* ZnAl2(10-10) (No. 164), 7.3 Å film: PW91 density of states within about 0.2 eV of the Fermi energy 0.429 states/eV per atom
* Ru5Rh2 (No. 12): r²SCAN density of states within about 0.2 eV of the Fermi energy 1.018 states/eV per atom
* Zr2Rh (I4/mcm), (101) surface, 4.2 Å film: r²SCAN density of states within about 0.2 eV of the Fermi energy 1.148 states/eV per atom
* TiCu, (11-20)-oriented film, about 8 Å thick: GGA-PBEsol density of states within about 0.2 eV of the Fermi energy 1.212 states/eV per atom
* HfMoSi(100) (No. 62), 10.4 Å film: GGA-PBE density of states within about 0.2 eV of the Fermi energy 0.649 states/eV per atom
* ReCoSi2 (No. 4): DFT-LDA density of states within about 0.2 eV of the Fermi energy 0.419 states/eV per atom
* Ni2Ge (No. 194): PW91 density of states within about 0.2 eV of the Fermi energy 0.605 states/eV per atom
* VSnS2Se2 (No. 12), two-dimensional structure, 2 layers: PBE+D3(BJ) density of states within about 0.2 eV of the Fermi energy 0.496 states/eV per atom, spin polarization ratio near the Fermi energy 54.86 %, maximum local spin moment 1.008 μ_B
* GaAlNP(11-20) (No. 160), 5.2 Å film: PBE+D4 density of states within about 0.2 eV of the Fermi energy 0.371 states/eV per atom
* TaS2 (No. 166), two-dimensional structure, 2 layers: optB88-vdW density of states within about 0.2 eV of the Fermi energy 0.537 states/eV per atom
* PdAu2 (No. 139): GGA-PBE (remark: doubtful) density of states within about 0.2 eV of the Fermi energy 0.400 states/eV per atom
* PtPd3Ni2Si3 (Amm2), (010) surface, 5.3 Å film: GGA-PBEsol density of states within about 0.2 eV of the Fermi energy 0.356 states/eV per atom